Computed values

1. Tl$_{4}$Nb$_{4}$O$_{13}$ (space group #216): r2SCAN+rVV10 theoretical bandgap 0.00 eV
2. RuTaO$_{4}$ (space group #12), neutral O vacancy: r2SCAN vacancy-induced change in total magnetic moment 0.89 μ_B
3. Th$_{4}$Pd$_{15}$Zn (space group #123): BEEF-vdW theoretical density 11.63 g/cc, signed distance to the hull of all other phases (positive above) 0 meV atom⁻¹, N(E$_{F}$) 0.16 per eV per atom
4. YCoGa (space group Pnma): PBEsol E$_{f}$ -0.53 eV atom⁻¹
5. CaY$_{2}$O$_{4}$ (space group #62): r2SCAN theoretical bandgap 4.25 eV
6. Ag$_{16}$ScIn$_{7}$B$_{8}$S$_{32}$ (space group #82), (100)-oriented surface: r2SCAN (remark: perhaps lowered by a distortion) γ$_{surf}$ 0.69 J m⁻²
7. Ba$_{2}$TiO$_{4}$ (space group #14), neutral Ti vacancy, Ti-rich chemical potentials: r2SCAN defect formation enthalpy ΔH$_{f}$ 12.58 eV
8. GdFeO3-type YVO$_{3}$, (121)-oriented surface: r2SCAN+rVV10 γ$_{surf}$ 1.70 J m⁻²
9. ordered In$_{1.5}$Ga$_{0.5}$O$_{3}$ (space group #148): DD-RSH-CAM with spin-orbit coupling theoretical bandgap difference (lowest direct − fundamental, DD-RSH-CAM) 0.09 eV
10. Ti$_{2}$MoAu (space group #225): r2SCAN theoretical density 10.09 g/cc, signed distance to the hull of all other phases (positive above) 77 meV atom⁻¹, atomization energy per atom 4.90 eV atom⁻¹, N(E$_{F}$) 0.98 per eV per atom
11. PbZn$_{16}$Ti$_{7}$O$_{32}$ (space group #12): r2SCANh net spin moment 0.00 μB/atom
12. anti-CdI2-type W$_{2}$C: r2SCAN E$_{f}$ 0.07 eV atom⁻¹ [experimental value: formation enthalpy -26.4 kJ/mol (298 K)]
13. ThFeCo$_{4}$Si$_{3}$ (space group #176): r2SCAN bulk modulus B$_{0}$ 169 GPa
14. CdGaSbTe (space group #31): G0W0 from r2SCAN theoretical E$_{g}$ (G0W0) 1.08 eV
15. BaCuP (space group #194): HSE06 theoretical bandgap 0.26 eV
16. LuTiTaO$_{6}$ (space group #14), neutral O vacancy, O-rich chemical potentials: r2SCAN defect formation enthalpy ΔH$_{f}$ 6.13 eV